Calculated properties

Crystal	Symmetry	Theory	Average volume per atom [A^3/atom]
rhombohedral TaSnSi8C10	R3m	PET-MAD-S 1.6 (machine-learned potential)	11.3
tetragonal NaLaZr2O6	I-42m	SevenNet-l3i5+D3(BJ) (machine-learned potential)	13.7